According to ωB97M-V//ωB97X-D3(BJ), dissociative electron ionisation of an isolated VCl molecule (products: V, Cl⁺, 2 e⁻) (remark: not checked against measurements; a ground state's spin is unsure) has a thermochemical threshold energy at 0 K of 17.26 eV. At the r2SCAN level, a Ga atom (neighbours O at 1.80, 1.85 and 1.86 Å; nearest metal In at 2.95 Å; 1.65 Å from the defect) with the most spin in its sphere at an O vacancy (charge +1; the missing O was bonded to 2 In and 1 Ga; nearest metals Ga at 1.7 Å, In at 1.9 Å, In at 2.7 Å, Ga at 3.1 Å and Ga at 3.2 Å) in a-InGaO (In:Ga = 1:1) (remark: not checked against measurements; a learned potential made the glass; this method's Ga and In couplings were 30 to 70% too small in two measured radicals; the isotropic part lacks core polarization; this form is never the stable one in HSE06) shows an isotropic ⁶⁹Ga hyperfine coupling of 1322 MHz, a principal ⁶⁹Ga hyperfine value (smallest in size) of 1258 MHz, a principal ⁶⁹Ga hyperfine value (middle in size) of 1260 MHz and a principal ⁶⁹Ga hyperfine value (largest in size) of 1446 MHz. At the r²SCAN+rVV10 level, AlN (wurtzite), O content 6.25% of anion sites, compensating cation vacancies 2.08% of cation sites (Al47N45O3 cell, film with (0001) orientation at -1% equibiaxial strain) shows an effective coordination number of Al of 4.0, a mean bond length of Al of 1.873 Å, an effective coordination number of N of 4.0, a mean bond length of N of 1.876 Å, an effective coordination number of O of 3.0 and a mean bond length of O of 1.813 Å. At the r2SCAN level, a Ni-on-Si substitution (Ni_Si) in 3C-SiC (net charge +2 e) shows an on-site force constant of Ni (in any direction) of 16.8 eV/Å². According to r²SCAN+rVV10, tetragonal (P42/nmc) HfO2 with Cd on 3.12% of the cation sites and compensating vacancies on 1.56% of the O sites (stress-free, one quasi-random Hf31CdO63 cell) has a density of 10.431 g/cm³. At the PBEsol level, one adsorbed Cu atom at a B-type step (triangular microfacet) of Cu(111) with an alternating Cu–Mg step edge (remark: the adatom is metastable, as it's lower once it enters or rearranges the surface; the added element's arrangement is assumed) shows an energy at the step's foot relative to the terrace of -0.599 eV. At the rev-vdW-DF2 level, the transition state for diffusion of N into the Si-terminated tetragonal MoSi2(112) surface (N coverage 1.2 atoms/nm², between the most stable surface site and the most stable subsurface site up to 2.15 Å deep) shows a largest displacement of a host atom of 0.55 Å and a strain energy of the host lattice of 1.00 eV. At the ωB97M(2)//PBE0-D3(BJ) level, the gas-phase reaction GaMe2F → GaMe2 + F (remark: not checked against measurements) shows a bond dissociation enthalpy at 298 K of 567.3 kJ/mol. At the rev-vdW-DF2//r²SCAN+rVV10 level, atomic O adsorbed on hydroxylated α-Al2O3(0001), with 15.3 bridging OH per nm² (areal density of adsorbates: 0.73 nm⁻²) (remark: not checked against measurements) shows an adsorption energy (negative if bound) of -1.59 eV and an adsorption energy (against half a free O2 molecule) of 1.49 eV. At the r²SCAN+rVV10 level, HfO2 (Pca2₁) doped with Sn at 3.12% of the cation sublattice (0 GPa, Hf31SnO64 quasirandom supercell, single configuration) (remark: not checked against measurements) shows a mean optical permittivity of 4.73. According to r²SCAN+rVV10//rev-vdW-DF2, the reaction CH2CCHCC* → CHCCHCC* + H* on Al/Rh-terminated RhAl(110) (remark: not checked against measurements) has a reaction energy (each species adsorbed separately) of -0.23 eV. According to rev-vdW-DF2, the surface reaction CHCCH(ads) + O(ads) → CHCC(ads) + OH(ads) on Mo(111) (remark: this method missed its lab check) has an activation barrier from the separately adsorbed reactants of 1.27 eV.